DFT results

| Formula | Space group | Theory | Result |
|---|---|---|---|
| CoCu2F6 | Cc, no. 9 | r2SCAN+U | hole mass (at 8° from c) 43 m_e |
| As2P | Cm | r2SCAN+rVV10 | hole mass (at 4° from c) 0.19 m_e; hole mass (at 4° from the normal to the bc plane) 0.40 m_e; hole mass (along b) 1.7 m_e |
| La4O8PCl | Pmn2_1, no. 31 | r2SCAN | hole mass (along c) 2.3 m_e; hole mass (along b) 2.6 m_e; hole mass (along a) 3.2 m_e |
| Ba2LaInO5 | Cmc21 | r2SCAN | hole mass (along a) 1.8 m_e; hole mass (along c) 8.5 m_e; hole mass (along b) 33 m_e |
| MoW2Te2Se4 | P3m1, no. 156 | r2SCAN+rVV10 | hole mass (in the ab plane) 0.59 m_e |
| Zr3Ca5F22 | P2_12_12, no. 18 | r2SCAN | hole mass (along b) 4.0 m_e; hole mass (along a) 32 m_e |
| adolfpateraite (KUO2(SO4)(OH)·H2O) | - | r2SCAN | hole mass (along b) 9.2 m_e; hole mass (at 4° from c) 15 m_e |
| C8H6AgNO2 | P21/c | r2SCAN+rVV10 | hole mass (along b) 4.8 m_e; hole mass (along c) 5.6 m_e |
| Na2Co(SeO4)2·2H2O | P-1, no. 2 | r2SCAN+U | hole mass (at 5° from the normal to the ac plane) 17 m_e; hole mass (at 3° from [101]) 30 m_e |
| Gd2S3O12 | R-3c, no. 167 | r2SCAN | hole mass (in the ab plane) 14 m_e; hole mass (along c) 12 m_e |
| CrCl2 | Pnnm | r2SCAN+U | hole mass (along b) 3.4 m_e; hole mass (along a) 5.7 m_e; hole mass (along c) 12 m_e |
| Ba2SrSnSe4 | P2/m | r2SCAN+rVV10 | hole mass (normal to the ab plane) 0.61 m_e; hole mass (along b) 0.90 m_e; hole mass (along a) 1.1 m_e |
| CrLi6Cl8 | I4/mmm, no. 139 | r2SCAN+U | hole mass (in the ab plane) 6.3 m_e; hole mass (along c) 2.5 m_e |
| NaAg(NO3)2 | C2/c | r2SCAN | hole mass (along b) 6.1 m_e; hole mass (along a) 7.5 m_e |
| ordered RbI0.6Br0.4 | C2/m, no. 12 | r2SCAN+rVV10 | hole mass (along b) 1.8 m_e; hole mass (at 6° from a) 2.6 m_e; hole mass (at 6° from the normal to the ab plane) 15 m_e |
| CdCs4Ge2O7 | P-1, no. 2 | r2SCAN | hole mass (at 8° from [011]) 3.5 m_e; hole mass (at 8° from the normal to the bc plane) 20 m_e |